Simulation summary

## amorphous SiO2 with 4.1 OH per nm², full inhibitor layer of pyrrole (bound by pyrrole + OH* → C4H4N* + H2O), 1.45 nm² cell, 2.8 molecules per nm²
r²SCAN+rVV10 results
remark: one patch of a glass that a learned potential made; the full layer is unfavourable at 200 °C and 100 Pa; the slab has a lower form; this layer may not form
mean d_N-Si at the adsorbate-surface interface: 1.72 Å
mean fragment charge (Bader) for the largest adsorbed piece of a molecule: -0.80 e
change in surface dipole moment per simulation cell from the uninhibited surface (positive when its positive end faces outward): 0.01 e Å

## dimerized (100) face of Si₀.₅Ge₀.₅ (2×1 reconstruction, every dimer atom singly H-terminated), inhibitor layer of aniline (bound by aniline → C6H6N* + H*, opening a bond of the surface), 0.8 molecules per nm² in a 1.22 nm² surface cell
r²SCAN+rVV10 results
remark: this layer may not form
mean d_N-Si at the adsorbate-surface interface: 1.74 Å
mean fragment charge (Bader) for the largest adsorbed piece of a molecule: -0.79 e
change in surface dipole moment per simulation cell from the uninhibited surface (positive when its positive end faces outward): 0.04 e Å

## amorphous Si3N4 with 4.3 NH2 and 4.3 NH per nm², full inhibitor layer of imidazole (bound by imidazole → C3H3N2* + H*, opening a bond of the surface), 1.16 nm² cell, 1.7 molecules per nm²
r²SCAN+rVV10 results
remark: one more molecule would fit; one patch of a glass that a learned potential made; sensitive to the site; the slab has a lower form; this layer may not form
mean d_N-Si at the adsorbate-surface interface: 1.77 Å
mean fragment charge (Bader) for the largest adsorbed piece of a molecule: -0.84 e
change in surface dipole moment per simulation cell from the uninhibited surface (positive when its positive end faces outward): -0.77 e Å